When lead cadmium selenide (PbCdSe₂) (space group R3̄m) is calculated with PBEsol (remark: doubtful: the gap is so narrow that the bands may be inverted), the conduction-band effective mass is 0.19 m_e. We ran LDA on wurtzite silver monobromide and found that its calculated bandgap is 0.73 eV. In experiments on AgBr (Fm-3m), the band gap is 2.8 eV (probably from optical gap).